{"compound": "cuprite Cu2O", "system": "interstitial H (H_i), total magnetic moment 1 μB for q = 0 and 0 μB for q = -1, metastable configuration at q = -1", "method": "HISS", "remark": "such values missed their lab check", "vertical photoluminescence energy for electron capture at charge 0 [eV]": 0.67, "optical ionization energy (vertical) for electron detrapping from charge -1 [eV]": 1.09, "vertical photoluminescence energy for hole capture at charge -1 [eV]": 1.77, "vertical absorption energy for exciting a valence band electron to the defect at charge 0 [eV]": 2.19}
{"compound": "wurtzite AlN", "space_group": "P63mc", "system": "Zn on Al's site next to interstitial H, net spin 1 μB at charge +1 and 0 μB at charge 0", "method": "DD-r2SCAN", "remark": "such values missed their lab check", "vertical photoluminescence energy for electron capture at charge +1 [eV]": 5.36, "vertical absorption energy for exciting a valence band electron to the defect at charge +1 [eV]": 1.29}
{"compound": "BN", "space_group": "F-43m", "system": "vacancy of B, net spin 3 μB at charge 0 and 2 μB at charge -1", "method": "r²SCAN", "remark": "such energies were too low in their lab check", "vertical photoluminescence energy for electron capture at charge 0 [eV]": 2.96, "optical ionization energy (vertical) for electron detrapping from charge -1 [eV]": 3.75, "vertical photoluminescence energy for hole capture at charge -1 [eV]": 1.24, "vertical absorption energy for exciting a valence band electron to the defect at charge 0 [eV]": 2.04}
{"compound": "MgO", "space_group": "Fm-3m", "system": "N on O's site, net spin 0 μB at charge +3 and 1 μB at charge +2", "method": "r²SCAN", "remark": "it has rearranged away from the named sites; the spin is unsure; one charge is never the lowest (negative U); one charge would lose its carrier to a band; such energies were too low in their lab check", "vertical photoluminescence energy for electron capture at charge +3 [eV]": 1.83, "vertical absorption energy for exciting a valence band electron to the defect at charge +3 [eV]": 3.86}
{"compound": "Si2N2O", "space_group": "Cmc2_1, No. 36", "system": "Sb-for-Si substitution (Sb_Si), M_tot = 0 μ_B at q = +1, M_tot = 1 μ_B at q = 0", "method": "DD-r2SCAN", "remark": "such values missed their lab check", "vertical photoluminescence energy for electron capture at charge +1 [eV]": 2.10, "optical ionization energy (vertical) for electron detrapping from charge 0 [eV]": 5.92, "vertical photoluminescence energy for hole capture at charge 0 [eV]": 2.12, "vertical absorption energy for exciting a valence band electron to the defect at charge +1 [eV]": 5.95}
{"compound": "HfZrO4", "space_group": "Pc, No. 7", "system": "S-for-O substitution (S_O), O site, 2 Hf + 1 Zr neighbours at a mean 2.11 Å, net moment 1 μB at charge +3 and 0 μB at charge +2, metastable form at charge +2", "method": "HSE06", "remark": "one charge is never the lowest (negative U); such energies were too low in their lab check", "vertical photoluminescence energy for electron capture at charge +3 [eV]": 3.09}
{"compound": "m-HfO2", "system": "Cu-Sc pair (Cu_i–Sc_Hf), M_tot = 0 μ_B at q = +2, M_tot = 1 μ_B at q = +1", "method": "DD-r2SCAN", "remark": "such values missed their lab check", "vertical photoluminescence energy for electron capture at charge +2 [eV]": 4.23, "optical ionization energy (vertical) for electron detrapping from charge +1 [eV]": 6.45}
{"compound": "4H-SiC", "space_group": "P6_3mc, No. 186", "system": "O-Si pair (O_i–Si_C), at the k site of C, total magnetic moment 1 μ_B for q = +3 and 0 μ_B for q = +2", "method": "HSE06", "remark": "one charge is never the lowest (negative U); such energies were too low in their lab check", "vertical photoluminescence energy for electron capture at charge +3 [eV]": 2.51, "vertical absorption energy for exciting a valence band electron to the defect at charge +3 [eV]": 0.63}
{"compound": "Si", "system": "Sb-S pair (Sb_Si–S_Si), M_tot = 0 μ_B at q = +1, M_tot = 1 μ_B at q = 0", "method": "DD-r2SCAN", "remark": "it has rearranged away from the named sites; such values missed their lab check", "vertical photoluminescence energy for electron capture at charge +1 [eV]": 0.11, "optical ionization energy (vertical) for electron detrapping from charge 0 [eV]": 0.18, "vertical photoluminescence energy for hole capture at charge 0 [eV]": 0.97, "vertical absorption energy for exciting a valence band electron to the defect at charge +1 [eV]": 1.04}
{"compound": "diamond (C)", "system": "substitutional Au impurity (Au_C), M_tot = 1 μ_B at q = +2, M_tot = 2 μ_B at q = +1", "method": "HISS", "remark": "the spin is unsure; such values missed their lab check", "vertical photoluminescence energy for electron capture at charge +2 [eV]": 5.03, "optical ionization energy (vertical) for electron detrapping from charge +1 [eV]": 5.48, "vertical photoluminescence energy for hole capture at charge +1 [eV]": 0.54, "vertical absorption energy for exciting a valence band electron to the defect at charge +2 [eV]": 0.99}
{"compound": "ZnO", "system": "vacancy-Ga pair (V_Zn–Ga_Zn), M_tot = 1 μ_B at q = 0, M_tot = 0 μ_B at q = -1", "method": "DD-r2SCAN", "remark": "such values missed their lab check", "vertical photoluminescence energy for electron capture at charge 0 [eV]": 1.06, "optical ionization energy (vertical) for electron detrapping from charge -1 [eV]": 2.79, "vertical photoluminescence energy for hole capture at charge -1 [eV]": 0.56, "vertical absorption energy for exciting a valence band electron to the defect at charge 0 [eV]": 2.29}
{"compound": "wurtzite GaN", "space_group": "P63mc", "system": "In on Ga's site next to Zn on Ga's site, net spin 1 μB at charge 0 and 0 μB at charge -1", "method": "HISS", "remark": "such values missed their lab check", "vertical photoluminescence energy for electron capture at charge 0 [eV]": 2.46, "optical ionization energy (vertical) for electron detrapping from charge -1 [eV]": 3.92, "vertical photoluminescence energy for hole capture at charge -1 [eV]": 0.14, "vertical absorption energy for exciting a valence band electron to the defect at charge 0 [eV]": 1.60}
{"compound": "cubic Y2O3", "system": "Fe-for-Y substitution (Fe_Y), 6-fold O-coordinated Y site, mean distance 2.28 Å, total magnetic moment 4 μB for q = -1 and 3 μB for q = -2, metastable configuration for q = -1", "method": "DD-r2SCAN", "remark": "a lower electronic state was found; the host also self-traps holes; such values missed their lab check", "vertical photoluminescence energy for hole capture at charge -2 [eV]": 4.64}
{"compound": "monoclinic Ga2O3", "system": "vanadium-for-Ga substitution, 6-fold O-coordinated Ga site, mean distance 2.00 Å, total magnetic moment 0 μB for q = +2 and 1 μB for q = +1, metastable configuration for q = +2", "method": "r²SCAN", "remark": "such energies were too low in their lab check", "vertical photoluminescence energy for electron capture at charge +2 [eV]": 1.32}
{"compound": "Ge", "system": "Ga-Ga pair (Ga_Ge–Ga_Ge), M_tot = 1 μ_B at q = -1, M_tot = 0 μ_B at q = -2", "method": "HSE06", "remark": "the pair isn't bound at some charges; such energies were too low in their lab check", "vertical photoluminescence energy for electron capture at charge -1 [eV]": 0.42, "vertical absorption energy for exciting a valence band electron to the defect at charge -1 [eV]": 0.38}
{"compound": "A-type La2O3", "system": "C-for-La substitution (C_La), M_tot = 1 μ_B at q = +2, M_tot = 0 μ_B at q = +1", "method": "HSE06", "remark": "the same atoms are lower as another defect; such energies were too low in their lab check", "vertical photoluminescence energy for electron capture at charge +2 [eV]": 3.07}
{"compound": "InP", "system": "In self-interstitial (In_i), M_tot = 0 μ_B at q = +3, M_tot = 1 μ_B at q = +2", "method": "HISS", "remark": "such values missed their lab check", "vertical photoluminescence energy for electron capture at charge +3 [eV]": 0.71, "optical ionization energy (vertical) for electron detrapping from charge +2 [eV]": 1.11, "vertical photoluminescence energy for hole capture at charge +2 [eV]": 0.62, "vertical absorption energy for exciting a valence band electron to the defect at charge +3 [eV]": 1.02}
{"compound": "monoclinic ZrO2", "space_group": "P21/c", "system": "Pd on Zr's site, net spin 1 μB at charge +1 and 0 μB at charge 0", "method": "r²SCAN", "remark": "the same atoms are lower as another defect; such energies were too low in their lab check", "vertical photoluminescence energy for electron capture at charge +1 [eV]": 3.33}
{"compound": "GaSb", "system": "Ni-for-Ga substitution (Ni_Ga), M_tot = 2 μ_B at q = -1, M_tot = 1 μ_B at q = -2", "method": "HSE06", "remark": "such energies were too low in their lab check", "vertical photoluminescence energy for electron capture at charge -1 [eV]": 0.05, "optical ionization energy (vertical) for electron detrapping from charge -2 [eV]": 0.28, "vertical photoluminescence energy for hole capture at charge -2 [eV]": 0.49, "vertical absorption energy for exciting a valence band electron to the defect at charge -1 [eV]": 0.71}
{"compound": "hafnon (HfSiO4)", "system": "vanadium-for-Hf substitution, M_tot = 2 μ_B at q = -1, M_tot = 3 μ_B at q = -2", "method": "HISS", "remark": "such values missed their lab check", "vertical photoluminescence energy for electron capture at charge -1 [eV]": 1.18, "optical ionization energy (vertical) for electron detrapping from charge -2 [eV]": 3.82, "vertical photoluminescence energy for hole capture at charge -2 [eV]": 4.39, "vertical absorption energy for exciting a valence band electron to the defect at charge -1 [eV]": 7.03}
{"compound": "GaP", "system": "Ni-for-Ga substitution (Ni_Ga), M_tot = 2 μ_B at q = -1, M_tot = 1 μ_B at q = -2", "method": "r²SCAN", "remark": "such energies were too low in their lab check", "vertical photoluminescence energy for electron capture at charge -1 [eV]": 0.37, "optical ionization energy (vertical) for electron detrapping from charge -2 [eV]": 0.68, "vertical photoluminescence energy for hole capture at charge -2 [eV]": 1.16, "vertical absorption energy for exciting a valence band electron to the defect at charge -1 [eV]": 1.48}
{"compound": "α-quartz SiO2", "space_group": "P3_221, No. 154", "system": "interstitial B (B_i), total magnetic moment 1 μB for q = 0 and 0 μB for q = -1, metastable configuration at q = 0", "method": "HISS", "remark": "one charge is never the lowest (negative U); such values missed their lab check", "vertical photoluminescence energy for electron capture at charge 0 [eV]": 1.78, "optical ionization energy (vertical) for electron detrapping from charge -1 [eV]": 5.57, "vertical photoluminescence energy for hole capture at charge -1 [eV]": 3.41, "vertical absorption energy for exciting a valence band electron to the defect at charge 0 [eV]": 7.20}
{"compound": "argutite (GeO2)", "system": "Nb-for-Ge substitution (Nb_Ge), M_tot = 0 μ_B at q = +1, M_tot = 1 μ_B at q = 0", "method": "DD-r2SCAN", "remark": "such values missed their lab check", "vertical photoluminescence energy for electron capture at charge +1 [eV]": 0.76, "optical ionization energy (vertical) for electron detrapping from charge 0 [eV]": 2.49, "vertical photoluminescence energy for hole capture at charge 0 [eV]": 2.51, "vertical absorption energy for exciting a valence band electron to the defect at charge +1 [eV]": 4.24}
{"compound": "α-Al2O3", "space_group": "R-3c, No. 167", "system": "oxygen divacancy (V_O–V_O), M_tot = 0 μ_B at q = 0, M_tot = 1 μ_B at q = -1", "method": "HISS", "remark": "such values missed their lab check", "vertical photoluminescence energy for electron capture at charge 0 [eV]": 0.41, "optical ionization energy (vertical) for electron detrapping from charge -1 [eV]": 2.98, "vertical photoluminescence energy for hole capture at charge -1 [eV]": 6.47, "vertical absorption energy for exciting a valence band electron to the defect at charge 0 [eV]": 9.04}